Formula  Symmetry  Method  Result
Al<sub>2</sub>Zn<sub>2</sub>ScAc  P-3m1  r²SCAN  site moments (Ac) 0.06 μB; site moments (Sc) 0.08 μB
FeMnHf<sub>2</sub>  Fm-3m  r²SCAN  site moments (Hf) -0.47 μB; site moments (Mn) 3.36 μB; site moments (Fe) 2.22 μB
Np<sub>3</sub>MnK<sub>4</sub>S<sub>8</sub>  R-3m  r2SCAN+rVV10  site moments (Mn) -4.48 μB; site moments (Np) 3.41 μB
Ir<sub>2</sub>VMg  P4/mmm  r²SCAN  site moments (V) 0.62 μB
Mg<sub>4</sub>ScLa<sub>3</sub>  P4/mmm  r²SCAN  site moments (Sc) 0.04 μB
PtRh<sub>2</sub>Fe  P4/mmm  r²SCAN  site moments (Fe) 3.44 μB; site moments (Rh) 0.41 μB; site moments (Pt) 0.19 μB
WCr3  Fm-3m  r²SCAN  site moments (W) -0.72 μB
VTlBr<sub>4</sub>  C2/m  r2SCAN+U+rVV10  site moments (V) 1.88 μB
Ni9Pt2Cu  P4/mmm  r²SCAN  site moments (Pt) 0.37 μB
Mn<sub>5</sub>VNb<sub>2</sub>B<sub>2</sub>  P4/mbm  r²SCAN  site moments (Nb) -0.45 μB; site moments (V) -1.46 μB; site moments (B) -0.16 μB
Np<sub>3</sub>Th<sub>5</sub>S<sub>8</sub>  R-3m  r²SCAN  site moments (Np) 3.60 μB
EuNpP<sub>2</sub>O<sub>8</sub>  P-1  r²SCAN  site moments (Eu) 6.33 μB; site moments (Np) 3.17 μB
SrPdGaAl  R3m  r²SCAN  site moments (Sr) 0.09 μB; site moments (Pd) 0.11 μB; site moments (Ga) 0.05 μB; site moments (Al) 0.06 μB
Ni<sub>2</sub>Fe<sub>8</sub>Ge  C2/m  r²SCAN  site moments (Ni) 0.83 μB; site moments (Ge) -0.10 μB
In2NpBr8  C2/m  r2SCAN+rVV10  site moments (Np) 2.96 μB
V<sub>2</sub>HgTlBr<sub>8</sub>  P1  r2SCAN+U+rVV10  site moments (Hg) -0.32 μB
PbNb2F11  Ibam  r²SCAN  site moments (Nb) 0.24 μB
MnCr<sub>2</sub>V  I4/mmm  r²SCAN  site moments (V) -1.89 μB; site moments (Mn) 2.96 μB
MnCu4Au  F-43m  r²SCAN  site moments (Cu) 0.00 μB
MoYCa<sub>2</sub>O<sub>6</sub>  P2<sub>1</sub>/c  r2SCAN+U  site moments (Mo) 0.54 μB
RhCoGe  P4/nmm  r²SCAN  site moments (Co) 1.68 μB; site moments (Ge) -0.03 μB
NpIn<sub>2</sub>KI<sub>6</sub>  R3  r2SCAN+U  site moments (Np) 3.87 μB
K2Cu(C2O4)2·4H2O  P21/c  r2SCAN+rVV10  site moments (Cu) 0.67 μB
Ba2Cu3In  Fmmm  r²SCAN  site moments (In) 0.05 μB
Mg2MnNi3  P63/mmc  r²SCAN  site moments (Mg) -0.07 μB; site moments (Mn) 3.44 μB; site moments (Ni) 0.28 μB
W<sub>4</sub>LaO<sub>12</sub>  Im-3m  r2SCAN+U  site moments (W) 0.09 μB
AlCu<sub>4</sub>Mn  Cmmm  r²SCAN  site moments (Mn) 3.74 μB; site moments (Al) -0.04 μB
C<sub>16</sub>H<sub>32</sub>CuN<sub>14</sub>O<sub>6</sub>  P-1  r2SCAN+rVV10  site moments (Cu) 0.63 μB
In<sub>2</sub>AuSr<sub>3</sub>Ba<sub>3</sub>  P-62m  r²SCAN  site moments (Ba) 0.06 μB; site moments (Sr) 0.06 μB; site moments (Au) 0.09 μB
RbTl2PuI6  R3  r2SCAN+rVV10  site moments (Pu) 4.93 μB
Pu<sub>2</sub>LiCs<sub>3</sub>Cl<sub>9</sub>  P-3m1  r2SCAN+U  site moments (Pu) 5.07 μB
RbK2MnBr6  P21/c  r2SCAN+U+rVV10  site moments (Mn) 4.02 μB